With HSE06, we obtain for ZnAl3ZrN5 in R3m (temperature: 300) a c-axis κl at room temperature obtained by solving the BTE at the HSE06 level of 10.06 W/(m·K).

With r2SCAN+rVV10, we obtain for ErCl3 in C2/m a density ρ of 3.77 g/cm^3 and a formation energy with respect to competing phases of 24 meV/atom. Measurements on ErCl3 (monoclinic, C2/m) find a density of 3.77 g/cm³ (298 K, X-ray density).

With r2SCAN, we obtain for LaGeBO5 in P31 a lattice thermal conductivity along the most conductive direction at room temperature (BTE, r2SCAN) of 4.83 W/(m·K) and a r2SCAN lattice thermal conductivity to linear CTE ratio κL/α at room temperature of 0.80 MW/m.

Calculations on Ti2TeO6 (10-1) in C2 with r2SCAN+rVV10 yield a surface energy per unit area of 0.68 J/m^2.

With rev-vdW-DF2, we obtain for AgTe5 in Cmcm a theoretical bandgap of 0.00 eV.

Calculations on LaTiO2N in I212121 (gap: HSE06, wavelength: 589, thickness: 500) with r2SCAN with independent particles and HSE06's gap, at long wavelengths yield an independent-particle refractive index in the long-wavelength limit of 2.66 and a static birefringence Δn (IPA) of 0.374.

With r2SCAN, we obtain for CaGeN2 in Pna21 a volume of 13.6 Å³ per atom.

With PBEsol, we obtain for tetragonal LaC2 in I4/mmm a direction-averaged CLTE (PBEsol, full QHA, T = 300 K) of 9.7 ×10⁻⁶ K⁻¹ and a fraction of the positive contribution to thermal expansion canceled by modes with negative Grüneisen parameters at room temperature (PBEsol) of 1 %.